The initial uptake of MoCl5 after the inhibitor trimethoxy(phenyl)silane (100 Pa; a layer with a one-molecule gap in each cell wherever it stays) on clean Mo(110) vs. a-Si3N4, σ(NH2) = 4.3 nm⁻², σ(NH) = 4.3 nm⁻² (p_precursor = 10 Pa) was studied in transition-state theory on optB88-vdW//r2SCAN+rVV10 (no better than guessing on published processes) (remark: r2SCAN+rVV10 missed its lab check on sticking probabilities; first steps on ideal surfaces, not a film's selectivity; one patch of a glass that a learned potential made; the slab has a lower form; this approach missed its lab check on selectivity; uptake on Mo(110) may be too high; uptake on Si3N4 may be too high), where its log10(R_Mo(110)/R_Si3N4) for uptake at 250 °C equals 0.0, its log10(R_Mo(110)/R_Si3N4) for uptake at 400 °C equals 0.0 and its log10(R_Mo(110)/R_Si3N4) for uptake at 550 °C equals 0.4.